DFT results

When orthorhombic perovskite strontium hafnate in Pnma, orthorhombic is calculated with MACE-MPA-0 (machine-learned potential), the energy relative to the P4/mbm structure is -13.72 meV/atom. When tetragonal double perovskite GaSr$_2$SbO$_6$ is calculated with MACE-MPA-0 (machine-learned potential), the energy relative to the P4/mbm structure is -21.15 meV/atom.